crystal	space group	case	method	remark	result
CaPbF$_6$	Fm$\bar{3}$m	-	BLYP	-	average high-frequency dielectric constant 2.078; isotropically averaged refractive index n(λ → ∞) 1.442; optical birefringence (extraordinary minus ordinary) 0.000
MoP	P$\bar{6}$m2	-	DFT (r2SCAN)	-	heat of formation -0.70 eV/atom
TiTaNb$_2$Mo$_4$	R$\bar{3}$m	-	DFT (r2SCAN)	-	mass density 10.09 g/cm³; average distance from each atom to its closest neighbor 2.754 Å; lattice parameter a 4.536 Å; unit cell dimension c 22.13 Å; average distance from the Nb site to its 8 nearest neighbors 2.774 Å
Mg$_6$ZnO$_7$	I4/mmm	under biaxial strain of +1.6% in the (110) plane	DFT (PBEsol)	-	theoretical VBM–CBM gap 2.63 eV
Hg4Mg3Se2Te5	R3m	-	DFT (PBEsol)	-	volume per atom 32.1 Å³/atom
Cs$_2$Rb$_3$KAt$_6$	Cm	-	DFT (PBEsol)	-	heat of formation -1.47 eV/atom
MgTlAsCl$_6$	P312	lattice fixed to that of MgTlSbCl$_6$	rMS-RPBEl	-	theoretical smallest direct gap 3.630 eV
Ag3TaSSe3	R3m	-	r2SCAN+D3(BJ)-ATM+SOC	doubtful	electron effective mass 0.63 m0
Ta4Mo3	R-3m	on the lattice of V4Mo3	WC	-	density of states within about 0.2 eV of the Fermi energy 0.476 states/eV per atom
PbGe$_4$	R3m	-	hybrid DFT (HSE06)	-	theoretical VBM–CBM gap 0.00 eV
In$_2$AgSn$_2$	P3m1	-	DFT (PBEsol)	-	volume per atom 25.7 Å³/atom
NbCuNi$_6$	Cmmm	under biaxial strain of -2% in the (001) plane	DFT (PBEsol)	without LO-TO splitting	highest Γ-point phonon frequency 301 cm⁻¹
WMo$_2$	Cmme	-	r2SCAN+SOC	-	density of states within about 0.2 eV of the Fermi energy 0.508 states/eV per atom
ordered GeSe$_{0.5}$Te$_{0.5}$	R3m	-	rev-vdW-DF2	without LO-TO splitting	highest Γ-point phonon frequency 208 cm⁻¹
Ag2HgGeSe2Te2	Fmm2	-1.5% uniaxial strain along [100]	PET-MAD-S 1.6 (machine-learned potential)	without LO-TO splitting	highest Γ-point phonon frequency 236 cm⁻¹
V$_5$Ni	Cmmm	at p = 3 GPa	HISS	-	density of states within about 0.2 eV of the Fermi energy 0.742 states/eV per atom
HfTi$_2$Ga	Pmmm	-	PBEsol+DMFT	-	largest lasting magnetic moment of any d shell in the paramagnetic regime 0.202 Bohr magnetons; instantaneous d-shell moment (maximum over sites) 1.645 Bohr magnetons; mass enhancement factor 1.148
EuCu$_2$Sn$_2$	C2/m	-	r2SCAN+SOC	-	total magnetic moment per atom 1.36 μ_B/atom
PbSiTe$_3$	P$\bar{3}$1m	-	DFT-LDA	-	heat of formation -0.15 eV/atom
VO$_2$At	Cmcm	lattice fixed to that of TaO$_2$At	DFT-LDA	-	theoretical VBM–CBM gap 0.00 eV
Y2In2GaN5	R-3m	-1.5% biaxial strain in the (10-10) plane	hybrid DFT (HSE06)	-	theoretical smallest direct gap 2.563 eV; strain-induced change in total energy 5.621 meV/atom; average of the two in-plane principal stresses (tension taken as positive) -5.007 GPa
HfAgGa	P-6m2	on the lattice of HfAgSi	DFT (r2SCAN)	-	density of states within about 0.2 eV of the Fermi energy 0.427 states/eV per atom; mean Fermi speed 5.722 10⁵ m/s; polarization-averaged intraband plasma energy 4.787 eV; in-plane Drude plasma frequency 4.295 eV; bare c-axis plasma frequency ω$_p$,c 5.644 eV; (ρλ)_avg over directions 13.09 10⁻¹⁶ Ω m²
MgHfRuRh	F-43m	-	DFT-LDA	-	heat of formation -0.62 eV/atom
TlAl3P4	P3m1	-	GFN1-xTB (tight binding)	-	volume per atom 23.6 Å³/atom